First-principles data

[HSE06 on r2SCAN geometries] interstitially incorporated Au in amorphous Si3N4, mean over cells' lowest sites (remark: not checked against measurements; a learned potential made the glass; charge or spin leaves the guest in some cells; the guest binds to a flaw of the glass in some cells; inside a band): ε(3+/2+) − E_v = -0.02 eV
[optB86b-vdW on r2SCAN geometries] NbN (P-6m2), vacancy-assisted Ge migration, on Nb's site, paired with a vacancy of Nb, rich limits set by the pure elements or spontaneous vacancies, ignoring other compounds (remark: the same calculation in r2SCAN missed its lab check; diffusion in real samples may be far faster): activation energy of diffusion with equilibrium vacancies, Nb-rich = 5.92 eV, activation energy of diffusion with equilibrium vacancies, N-rich = 3.25 eV
[HSEsol] rhombohedral perovskite LaAlO3, Ca-on-La substitution adjacent to an interstitial H atom, in its lowest form at each charge (remark: not checked against measurements): ε(+/0) − E_v = 0.13 eV
[harmonic transition-state theory on r2SCAN+rVV10//rev-vdW-DF2] reaction Mo(PhEt)2* + O* → Mo(PhEt)* + cyclo[C(CH2CH3)(O)CHCHCHCHCH]* on Mo(321) precovered with 7.8 O per nm², 1.67 nm² cell, PhEt: ethylbenzene (remark: the same calculation in rev-vdW-DF2 missed its lab check on clean surfaces' barriers; a pose with a barely broken bond is lower; an adsorbate's ring lies on the surface, and has nearly left its metal; an adsorbed state may be short-lived; the layer rearranges into a higher form than its reference, and a lower one may exist; the barrier may be far too high, as the path may not begin at the reactant's lowest pose; the path may rise further; the barrier may be too low, as DFT didn't follow the whole path; a lower path may have been missed; only an estimate, as no saddle converged; may be too fast, as any rise to the separated fragments isn't counted): common logarithm of the rate constant of the forward reaction in s⁻¹ per site, at 200 °C and unit coverages = -38.9, common logarithm of the rate constant of the forward reaction in s⁻¹ per site, at 300 °C and unit coverages = -30.2, common logarithm of the rate constant of the forward reaction in s⁻¹ per site, at 400 °C and unit coverages = -24.1
[rev-vdW-DF2] solid Re(C9H18N)O3 (C9H18N has SMILES CC1(C)CCCC(C)(C)[N-]1), molecular crystal, space group Pnma, 4 formula units per primitive cell (remark: this method missed its lab check on differences between like compounds; melting and decomposition are ignored; this method overstates metal-organics' vapor pressures, on average over tenfold; this functional's sublimation energies depend on the pseudopotentials): log10 vapour pressure (Pa) at 25 °C = -2.2, log10 vapour pressure (Pa) at 75 °C = 0.4, log10 vapour pressure (Pa) at 125 °C = 2.3, log10 vapour pressure (Pa) at 175 °C = 3.8, solid–vapour equilibrium temperature at 1 Torr = 392 K
[r²SCAN] amorphous In-Ga-O with In:Ga = 3:1, O atom (bonded to 2 In and 1 Ga; 3.68 Å from the defect) at interstitial H (charge +1; as a hydroxyl; nearest metals In at 2.4 Å, In at 2.4 Å, In at 2.8 Å, In at 2.9 Å and In at 2.9 Å) (remark: not checked against measurements; a learned potential made the glass; without the cell's charged background, about 0.2 eV higher per unit of positive charge; with the core hole its sign may differ): O 1s BE shift (initial state only) vs. mean O BE of the defect-free film = 0.24 eV, change in the atom's initial-state O 1s binding energy on introducing the defect = 0.24 eV
[PW6B95-D3(BJ)//ωB97X-D3(BJ)] gas-phase conversion of SiCl(CH3)2(NH2) to SiCl(CH3)(NH2)2 via protonolysis by NH3 with release of CH4: heat of reaction ΔH at 298 K = -66.1 kJ/mol
[DD-PBE0 on HSE06 geometries] monoclinic HfO2, In-on-Hf substitution adjacent to a Nb-on-Hf substitution, charge -1, spin 1/2, about C1 symmetry, nucleus: O with 3 Hf at 2.15 to 2.26 Å and 1 Nb at 2.16 Å, 2.16 Å from the atom with the most spin: isotropic ¹⁷O hyperfine constant A_iso = 1.39 MHz, uniaxial hyperfine constant b of the oxygen-17 nucleus (A∥ = a + 2b) = -4.07 MHz, ¹⁷O quadrupolar coupling constant C_Q = -1.07 MHz, site spin magnetisation (Voronoi-cell integration) = 0.037 electrons
[PBEsol on HSE06 geometries] HfSiO4 (I4_1/amd), Si antisite on the Hf site adjacent to a Si antisite on the Hf site, charge +3, spin 3/2, about C1 symmetry, nucleus: Hf with 8 O at 2.04 to 2.33 Å, 4.05 Å from the atom with the most spin: site spin magnetisation (Voronoi-cell integration) = -0.017 electrons
[rev-vdW-DF2] Sc(Me-amd)Cp2 adsorbed on Al/Sc-terminated Al3Sc(111) precovered with 6.9 CH3 per nm², 2.03 nm² cell, Me-amd: N,N'-dimethylacetamidinate (remark: this method missed its lab check on clean surfaces): E_ad (negative = bound) = -0.68 eV
[PBEsol] otherwise H-covered Si(110), band of the bend of SiH bonded to three Si (2 modes per cell) beside the reacting site before the step SnH4(g) → SnH3* + H* (at two bonded surface atoms (bare Si and bare Si)), 1.3 nm² cell (remark: not checked against measurements; rough, from few k-points): IR intensity per cell summed over both in-plane directions = 560 km/mol
[r2SCAN+rVV10] Al2SiO5 with an amorphous structure, one Ne atom, at one cell's bottleneck, in a ring of 2 Al, 3 Si and 5 O atoms, centred 1.62 Å from the nearest atom of the undisturbed glass, closest contact Ne to O 2.20 Å (remark: not checked against measurements; a learned potential made the glass): overall permeation barrier along the optimal minimum-energy path (MEP) through the glass, referenced to the isolated gas species = 1.63 eV, overall diffusion barrier along the optimal minimum-energy path (MEP) through the glass, referenced to the lowest-energy site = 1.62 eV, zero-point contribution to the permeation barrier = 0.04 eV
[HSE06 ΔSCF on r2SCAN geometries] beta-Ga2O3 (C2/m), F-on-O substitution adjacent to a Mg-on-Ga substitution, charge 0, on the O site with 3 Ga at 1.84 to 1.94 Å and the Ga site with 6 O at 1.94 to 2.07 Å, atom: F with 2 Ga at 1.91 to 2.17 Å and 1 Mg at 2.11 Å, part of the defect (remark: such values missed their lab check, which had only other elements): F 1s XPS chemical shift vs. F on the O site (q = +1) = -0.30 eV
[r2SCAN+rVV10] hydroxylated (001) face of anatase-phase TiO2 bearing 4.7 terminal OH groups per square nanometer, Ti atom (in C4H13N2OTi; bonded to O and 2 N, and to O of the surface) of the adsorbed product of the step O-Ti(NMe2)3* + OH → O-Ti(NMe2)2(OH)* + NMe2 (earlier: Ti(NMe2)4 binds at O-H and loses NMe2 as HNMe2), coverage 0.78 per nm² (remark: the real surface's full reconstruction is left out; the product may have lower forms): bonded Ti–O distance = 1.79 Å, shortest Ti–N bond = 1.87 Å, longest Ti–N bond = 1.90 Å, titanium–oxygen bond distance to the surface = 1.92 Å, perpendicular height above the outermost heavy atom of the adsorbate-free substrate = 1.8 Å
[HSE06-D3(BJ)//r2SCAN+rVV10] α-cristobalite SiO2(101) with a single-silanol surface concentration of 4.9 × 10¹⁴ cm⁻², reaction O-WF5* + Me2NNH2 → O-WF4(NHNMe2)* + HF (co-reactant's ligand exchange; following O-H* + WF6 → O-WF5* + HF; the grafted W is bonded to one O of the surface), 1.63 nm² cell (remark: r2SCAN+rVV10 missed its lab check on barriers): barrier height ΔE‡ referenced to the adsorbed reactant state = 1.21 eV, ΔE‡ relative to separated reactants = 0.06 eV, E(TS) − E(adsorbed products) = 0.79 eV
[PBEsol ΔSCF on r2SCAN+rVV10 geometries] bare Ru(0001), C atom (bonded to 4 C; C-C 1.52 to 1.55 Å) of intact adsorbed 2,2,6,6-tetramethyl-3,5-heptanedione (enol), coverage 0.63 per nm² (remark: not checked against measurements): core-level C 1s binding-energy shift (relative to C bonded to 4 C in gaseous Hthd, 1.53, 1.53, 1.54 and 1.54 Å from its heavy neighbours, after adding the adsorbate-free surface's work function) = -0.73 eV
[r2SCAN+rVV10] layered hexagonal phase of AlN containing beryllium at 12.5% and zirconium at 12.5% of the cation sites, constrained to stay flat, stress-free, one quasi-random Al36Be6Zr6N48 cell: effective coordination of N atoms = 4.2, mean N bond length = 1.941 Å
[LAK with a full core hole on r2SCAN geometries] a-InGaZnO4 (low density, 5.24 g/cc), O atom (neighbours Zn at 1.90 Å (which has 4 O), Ga at 1.92 Å (4 O), Zn at 2.02 Å (4 O), Zn at 2.04 Å (4 O)), defect-free, quenched sample 7, 1 eV broadening, energy scale calibrated to ZnO's measured peak (remark: not checked against measurements; a learned potential made the glass): σ_abs at the only O K-edge peak = 1.13 Mb
[harmonic transition-state theory on optB88-vdW//rev-vdW-DF2] reaction Cu(hfac)(vtms)* → Cu(CF3C(O)CC(CF3)O)(vtms)* + H* on Al-terminated θ-CuAl2(001) precovered with 21.9 Cu per nm², 1.83 nm² cell, hfac: hexafluoroacetylacetonate, vtms: vinyltrimethylsilane, SiC5H12 (remark: the same calculation in rev-vdW-DF2 missed its lab check on clean surfaces' barriers; the surface itself rearranges; counts from the reactant's rearranged layer; the top may be too high, as its layer is in a higher form than the reactant's; the layer is metastable; may be too fast, as any rise to the separated fragments isn't counted): log10 of the reactive sticking coefficient at 300 °C = -0.2
[transition-state theory on PBEsol] lone Bi adatom at a step of Rh(100) whose edge runs along a close-packed row (remark: the same calculation in r2SCAN+rVV10 missed its lab check on barriers; the prefactor is assumed, and may be tenfold off): per-path rate constant for interlayer exchange down the step at 25 °C = 1.1e-15 s⁻¹, per-path rate constant for interlayer exchange down the step at 100 °C = 3.2e-10 s⁻¹, per-path rate constant for interlayer exchange down the step at 250 °C = 0.00056 s⁻¹, per-path rate constant for interlayer exchange down the step at 400 °C = 1.6 s⁻¹
[r2SCAN with HSE06 band edges] ordered AlSb0.125As0.875 (F-43m), interstitial Cr atom, an ordered alloy (remark: a lower state may be missing; a charge may not be stable; a further charge may be stable): maximum stable charge state, q_max = 2 e
[harmonic transition-state theory on rev-vdW-DF2] the reaction CH2* → CH* + H* on Al-terminated NiAl(100) (remark: this method missed its lab check on barriers): log10 of the forward rate coefficient in s⁻¹ at 200 °C = -2.3, log10 of the forward rate coefficient in s⁻¹ at 300 °C = 0.5, log10 of the forward rate coefficient in s⁻¹ at 400 °C = 2.5, lg(k_rev/s⁻¹) at 300 °C, site-normalised, unit coverages = -0.3
[DD-r2SCAN] AlN, Sr-on-Al substitution, net spin 1 μB at charge 0 and 0 μB at charge -1 (remark: such values missed their lab check): reorganization energy in charge state 0, from the optimized geometry of charge state -1 = 0.87 eV, dimensionless Huang–Rhys coupling constant S for the defect relaxing in charge state 0 from its charge -1 geometry = 21, effective phonon energy at charge 0, 0/-1 configuration coordinate = 35 meV, reorganization energy in charge state -1, from the optimized geometry of charge state 0 = 0.92 eV, dimensionless Huang–Rhys coupling constant S for the defect relaxing in charge state -1 from its charge 0 geometry = 21, effective phonon energy at charge -1, 0/-1 configuration coordinate = 37 meV
[r2SCAN+rVV10] ZnF2(110) with one added ZnF2 unit, ligand transfer F* + AlCl(CH3)2 → CH3* + AlFCl(CH3), which hands CH3 to the added Zn atom (originally bonded to 5 F), 1.65 nm² cell (remark: not checked against measurements): energy of the most strongly bound state found relative to the separated reactants = -3.38 eV
[LAK on r2SCAN geometries] amorphous Ga-Zn oxide (Ga:Zn = 1:2), O atom (bonded to 1 Ga and 3 Zn; 3.22 Å from the defect) at an O vacancy with one H 2.1 Å away (charge +1; as H on metal; the missing O was bonded to 3 Ga; the metals nearest to the vacant site are Ga at 1.9 Å, Ga at 2.2 Å, Ga at 2.4 Å, Zn at 2.6 Å and Zn at 2.7 Å) (remark: such values missed their lab check; a learned potential made the glass): ¹⁷O QCC (C_Q) = 3.37 MHz
[r2SCAN with half a core hole] amorphous In-Zn-O with In:Zn = 5:1, O atom (neighbours In at 2.14 Å (which has 6 O), In at 2.15 Å (5 O), In at 2.15 Å (6 O), In at 2.17 Å (6 O)), defect-free, quenched sample 7, rearranged to a lower form, 1 eV broadening, energy scale calibrated to ZnO's measured peak (remark: such values missed their lab check; a learned potential made the glass): O K-edge absorption onset at a cross section of 0.25 Mb = 531.76 eV, normalized first moment of the O K-edge XAS spectrum over 528–548 eV = 538.79 eV, O K-edge XAS peak position (1st of 4 peaks) = 533.4 eV, energy position of oxygen K-edge XANES peak 2 of 4 = 535.8 eV, energy of the 3rd of 4 peaks in the O K-edge XAS spectrum = 540.4 eV, energy of the 4th of 4 peaks in the oxygen K-edge X-ray absorption spectrum = 543.6 eV
[optB86b-vdW on r2SCAN geometries] TaC (Fm-3m), Cd-on-C substitution, rich limits set by the pure elements or spontaneous vacancies, ignoring other compounds (remark: not checked against measurements): dissolution energy of Cd from bulk Cd (Ta-rich) = 6.67 eV, dissolution energy of Cd from bulk Cd (C-rich) = 7.27 eV
[HSE06 ΔSCF on r2SCAN+rVV10 geometries] pristine (-111) facet of m-ZrO2, Ti atom (bonded to 4 N, and to 2 O of the surface) of intact adsorbed Ti(NMe2)4, coverage 0.75 per nm² (remark: its lab check passed, but had no case like this; its calibration, in a metal, may not carry over; less sure for a transition metal in a compound): Ti 2p3/2 binding energy (referenced to the vacuum level of the adsorbate-free surface, calibrated to one measured line) = 461.43 eV
[HSE06 on r2SCAN geometries] a-InGaZnO (In:Ga:Zn = 4:1:1), O atom (bonded to 2 In and 1 Zn; 2.88 Å from the defect) at an O vacancy holding one H (charge -1; as H on metal; the missing O was bonded to 4 In; nearest metals In at 1.8 Å, In at 2.1 Å, In at 2.5 Å, In at 2.5 Å and Ga at 3.4 Å) (remark: such values missed their lab check; a learned potential made the glass; it may ionize in a larger cell; metals trap two of the electrons, and in HSE06 such forms are almost never as stable as charge +1): ¹⁷O QCC (C_Q) = 4.75 MHz
[r2SCAN with HSE06 band edges] ordered Hf0.5Zr0.5O2 (Cmmm), Rh-on-Hf substitution (remark: less sure for a partly filled d or f shell; the host's gap may be too narrow): ε(-/2-) − E_v = 3.89 eV, E_c − ε(-/2-) = 1.41 eV, ε(2-/3-) − E_v = 4.23 eV, E_c − ε(2-/3-) = 1.07 eV
[r²SCAN] a-InGaZnO (In:Ga:Zn = 3:1:2), O atom (bonded to 2 Ga and 2 Zn; 3.37 Å from the defect) at an O vacancy (charge +2; the missing O was bonded to 2 In, 1 Ga and 1 Zn; nearest metals In at 1.9 Å, Ga at 2.0 Å, In at 2.6 Å, In at 2.9 Å and Zn at 3.2 Å) (remark: not checked against measurements; a learned potential made the glass; includes a lasting rearrangement of the glass; without the cell's charged background, about 0.2 eV higher per unit of positive charge; with the core hole its sign may differ): O 1s BE shift (initial state only) vs. mean O BE of the defect-free film = 0.39 eV, change in the atom's initial-state O 1s binding energy on introducing the defect = -0.03 eV
[binary-encounter-Bethe (BEB) theory on G0W0 levels//ωB97X-D3(BJ)] gaseous SnF4(PMe3), name: tetrafluoro(trimethylphosphine)tin (remark: not checked against measurements): total cross section for ionization by electron impact at 100 eV = 19.5 Å², total cross section for ionization by electron impact at 200 eV = 16.5 Å², total cross section for ionization by electron impact at 500 eV = 10.2 Å², total cross section for ionization by electron impact at 1000 eV = 6.28 Å²